According to HSE06, the (001) surface of Pt2Ag (space group P21/m) (8.3 Å film) has an electronic DOS in a window of about ±0.2 eV centered on the Fermi energy of 0.627 states/eV per atom.

According to PBEsol, the (100) surface of Cu₇Ag₂ (space group No. 12) (20.8 Å film) has an electronic DOS in a window of about ±0.2 eV centered on the Fermi energy of 0.288 states/eV per atom.

According to r2SCAN+SOC, the (110) surface of MoW₂Nb₂ (space group No. 42) (5.2 Å film) has an electronic DOS in a window of about ±0.2 eV centered on the Fermi energy of 1.056 states/eV per atom.

At the r2SCAN level, Y₂TeS (space group No. 160) shows an electronic DOS in a window of about ±0.2 eV centered on the Fermi energy of 0.175 states/eV per atom and a Fermi-surface average of v_F of 3.237 10⁵ m/s.

According to PBEsol+SOC, a (110) slab of LaCaS₂ (about 12 Å thick ({100} on the underlying cubic axes)) has an electronic DOS in a window of about ±0.2 eV centered on the Fermi energy of 0.353 states/eV per atom.

At the AM05 level, the (10-11) surface of Ti2Au2C (space group R-3m) (10.5 Å film) shows an electronic DOS in a window of about ±0.2 eV centered on the Fermi energy of 0.557 states/eV per atom.

At the HSE06 level, the (100) surface of Zr3W3N4 (space group C2) (11.8 Å film) shows an electronic DOS in a window of about ±0.2 eV centered on the Fermi energy of 0.303 states/eV per atom.

At the v2-sregTM level, the (100) surface of Ga₂AuIrLa (space group No. 129) (8.6 Å film) shows an electronic DOS in a window of about ±0.2 eV centered on the Fermi energy of 0.576 states/eV per atom.

At the r2SCAN level, the (112̄0) surface of Cu₃Co (space group No. 187) (3.7 Å film) (remark: doubtful) shows an electronic DOS in a window of about ±0.2 eV centered on the Fermi energy of 0.455 states/eV per atom.

According to PBEsol, the (100) surface of GaNi₂Y₂ (space group No. 71) (6.2 Å film) has an electronic DOS in a window of about ±0.2 eV centered on the Fermi energy of 0.812 states/eV per atom.

According to r2SCAN, a (001) slab of NiSi (about 8 Å thick, with Pd for the outermost Ni) has an electronic DOS in a window of about ±0.2 eV centered on the Fermi energy of 0.395 states/eV per atom.

According to LDA, the (110) surface of Sc6As2S (space group C2/m) (10.6 Å film) has an electronic DOS in a window of about ±0.2 eV centered on the Fermi energy of 1.378 states/eV per atom.